{"compound": "bare Ru(0001) surface", "system": "band of the Al-Cl stretch of Cl bonded to Al and Ru (one mode per cell) at the reacting site after the step AlCl3 → AlCl2* + Cl*, 1.0 nm² cell", "method": "PBEsol", "remark": "the product may have lower forms", "mean bond distance of the stretching bonds [Å]": 2.283}
{"compound": "α-cristobalite SiO2(101) surface with 4.9 single silanol groups per nm²", "system": "band of the antisymmetric Ru-C stretch of CH bonded to two C and Ru (one mode per cell) at the reacting site after the step O-H* + RuCp2 → O-Ru(C5H5)* + CpH, 1.6 nm² cell", "method": "r2SCAN+rVV10", "remark": "the product may have lower forms", "mean bond distance of the stretching bonds [Å]": 2.087, "Cartesian IFC between the bonded atoms in the bond direction [eV/Å²]": 9.7, "participation of the named motion in the band [%]": 70}
{"compound": "hydroxylated MgO(111), with 13.1 bridging OH per nm²", "system": "band of the O-H stretch of weakly hydrogen-bonded OH bonded to Hf and three Mg (2 modes per cell) at the reacting site after the step O-H* + HfCl4 → O-HfCl3* + HCl, 0.9 nm² cell", "method": "rev-vdW-DF2", "remark": "the product may have lower forms", "mean bond distance of the stretching bonds [Å]": 0.979}
{"compound": "β-Si3N4(0001) with 6.0 F and 6.0 NH per nm²", "system": "band of the N-H stretch of NH bonded to two Si (9 modes per cell), 1.5 nm² cell", "method": "rev-vdW-DF2", "mean bond distance of the stretching bonds [Å]": 1.023}